Within PBEsol, Co2PdFe (space group P2_1/m) (under biaxial strain of -0.75% in the (001) plane) is found to have a net magnetic moment of 1.56 μB/atom.